Crystal & Theory & Minimum adsorbate–surface C–Ru distance [Å] & Minimum adsorbate–surface N–Ru distance [Å] & Maximum C-H bond length within the adsorbate [Å] & Maximum C-N bond length within the adsorbate [Å] & N–H bond distance in the adsorbate [Å] & Intramolecular C–C bond length of the adsorbed species [Å] \\
\hline
CH2CNHCH adsorbed on Ru(0001) & rev-vdW-DF2 & 2.02 & 2.21 & 1.10 & 1.42 & 1.03 & 1.43 \\